When monoclinic C1 O4 Sn1 in Cc, No. 9 (+2% (001) biaxial strain) is calculated with PBEsol, the longest C–neighbour distance in the first coordination sphere is 1.445 angstrom and the strain perpendicular to the (001) plane is -0.891 %.

When orthorhombic ordered Si1.5Ge0.5C in Imm2, No. 44 (-1.6% [100] uniaxial strain) is calculated with PBEsol, the longest C–neighbour distance in the first coordination sphere is 1.930 angstrom and the mean lateral strain ε_lat is 0.555 %.

When cementite-type Co3C (-2.4% [100] uniaxial strain) is calculated with PBEsol, the longest C–neighbour distance in the first coordination sphere is 1.958 angstrom and the mean lateral strain ε_lat is 0.844 %.

We ran PBEsol on Ti2Nb2CN3 in Pmmm and found that its longest C–neighbour distance in the first coordination sphere is 2.156 angstrom.

When SiCO4 in C2221 (at 5 GPa) is calculated with PBE, the longest C–neighbour distance in the first coordination sphere is 1.389 angstrom and the volume change is -7.511 %.

When triclinic C2 Fe1 N2 S2 in P-1, No. 2 (+0.8% (001) biaxial strain) is calculated with rVV10, the longest C–neighbour distance in the first coordination sphere is 1.176 angstrom and the strain perpendicular to the (001) plane is -0.552 %.

We ran PBEsol on orthorhombic C1 N3 Ti8 in C222, No. 21 and found that its longest C–neighbour distance in the first coordination sphere is 2.078 angstrom.

When orthorhombic C1 N3 Ti4 in Cmmm, No. 65 (+1.6% [001] uniaxial strain) is calculated with PBE, the longest C–neighbour distance in the first coordination sphere is 2.137 angstrom and the mean lateral strain ε_lat is -0.344 %.

When monoclinic C2 K1 La1 O6 in Cm, No. 8 (+1.5% (001) biaxial strain) is calculated with PBEsol, the longest C–neighbour distance in the first coordination sphere is 1.321 angstrom and the strain perpendicular to the (001) plane is -1.333 %.